With rVV10, we obtain for ordered InSe0.25S0.75 (Cm) (remark: without LO-TO splitting) a highest Γ-point phonon frequency of 284 cm⁻¹.